Calculated properties

Within r²SCAN, interstitial Cl in TiAlN2 (I41/amd) (another low site, Cl takes a site of N and pushes that atom out, Cl next to 3 Al and 3 Ti and 5 N, host N displaced off the lattice sites, 0.24 Å from the nearest ideal N site) is found to have a lowest of the three local vibrational mode energies of Cl (host atoms fixed) of 41 meV, a Cl vibrational energy ħω (middle of three modes, frozen host lattice) of 50 meV and a highest of the three localised-mode energies of chlorine (frozen host) of 51 meV.